Computed values

Calculations on an H atom (neighbours In at 1.79 Å (which has 5 O), In at 1.92 Å (4 O); nearest O at 2.35 and 2.37 Å) at interstitial H (charge -1; as H on metal; nearest metals In at 1.8 Å, In at 1.9 Å, Zn at 2.6 Å, Ga at 2.8 Å and In at 3.4 Å) in low-density a-InGaZnO4 (ρ = 5.24 g/cm³) with HSE06 on r²SCAN geometries (remark: such values missed their lab check, which had only other elements; a learned potential made the glass; usually not the lowest form at this charge; includes a lasting rearrangement of the glass) yield a quadrupolar coupling C_Q(²H) of 0.059 MHz and an asymmetry parameter of the nuclear quadrupole interaction of 0.44.